F on C's site in 4H-SiC in P63mc (4H polytype, charge 0, spin 1/2, on the quasi-cubic site of C, about Cs symmetry, nucleus: C with 4 Si at 1.87 to 1.89 Å, 4.4 Å from the atom with the most spin, mean of 2 alike) was studied in r2SCAN on HSE06 geometries (remark: in a test radical the isotropic part was over 25% off the all-electron value), where its A_iso(¹³C) equals 32.3 MHz and its dipolar ¹³C hyperfine coupling constant T (A∥ = a_iso + 2T) equals 1.81 MHz.